First-principles data

## Al3YN4 in Cm, palladium substitutional on aluminum, atomically ordered alloy, substitution at the 2a Wyckoff site, 4 neighbouring N atoms, average site–N distance 1.95 Å
DFT-r2SCAN results
d_min(Pd–N), q = -2: 2.15 angstrom
off-centre displacement of the Pd atom at charge -2: 0.59 angstrom
d_min(Pd–N), q = -3: 2.14 angstrom
off-centre displacement of the Pd atom at charge -3: 0.80 angstrom

## ordered In0.125Al0.875N in Cm, palladium substitutional on aluminum, atomically ordered alloy, substitution at the 2a Wyckoff site, 4 neighbouring N atoms, average site–N distance 1.91 Å
DFT-HSE06 results
d_min(Pd–N), q = +1: 1.98 angstrom
off-centre displacement of the Pd atom at charge +1: 0.02 angstrom
d_min(Pd–N), q = 0: 2.09 angstrom
off-centre displacement of the Pd atom at charge 0: 0.03 angstrom
d_min(Pd–N), q = -1: 2.14 angstrom
off-centre displacement of the Pd atom at charge -1: 0.04 angstrom